DFT results

r2SCAN+U run on RbCr3O8 (C2/m) finished: magnetic moment per atom = 0.0 μB per atom
r2SCAN+rVV10 run on Ca₃EuBr₈ (calcium europium bromide) (R-3m) finished: magnetic moment per atom = 0.6 μB per atom
r2SCAN+U+rVV10 run on HgCrCl₃ (mercury chromium chloride) (R-3) finished: magnetic moment per atom = 0.6 μB per atom
DFT (r2SCAN) run on intermetallic ScMn₆GaSn₅ (P-6m2) finished: magnetic moment per atom = 0.0 μB per atom
r2SCAN+rVV10 run on RbKEu₂As₂ (rubidium potassium europium arsenide) (P4mm) finished: magnetic moment per atom = 2.3 μB per atom
DFT (r2SCAN) run on Ca₂YIrO₆ (calcium yttrium iridium oxide) (P2₁/c) finished: magnetic moment per atom = 0.2 μB per atom
r2SCAN+rVV10 run on C₁₀H₁₃Cl₃CoN₄ (Cc) finished: magnetic moment per atom = 0.1 μB per atom
DFT (r2SCAN) run on Ca₂ScZrO₆ (calcium scandium zirconium oxide) (P2₁/c) finished: magnetic moment per atom = 0.1 μB per atom